Computed values

Formula & Symmetry & Case & Functional & Remark & Surface formation energy [J m⁻²] \\
\hline
monoclinic GeSiO4 (001) & P2/c & 4.7 Å thick & MACE-MPA-0 (machine-learned potential) & - & 0.62 \\
MgGeN2 & R-3m & (10-10) surface, 4.3 Å film & PBE+D3 & doubtful: it includes the strain energy of another functional's geometry & 2.56 \\
tetragonal InGaTe5 (100) & I-4 & 11.9 Å thick & PBEsol & - & 0.24 \\
gamma-Y2Si2O7 (010) & - & 16.2 Å thick & PBEsol & - & 1.09 \\
AuCuSn2 & Pnnm & (010) surface, 14.4 Å film & PET-OMat-S (machine-learned potential) & - & 0.58 \\
orthorhombic BeZn2S2Te (010) & Imm2 & 5.9 Å thick & PBE & - & 0.42 \\
orthorhombic SrCuFeO3 (010) & Amm2 & 5.9 Å thick & MACE-MPA-0 (machine-learned potential) & - & 0.83 \\
monoclinic Mg3Zn2O5 (100) & C2/m & 17.3 Å thick & PBEsol & - & 2.61 \\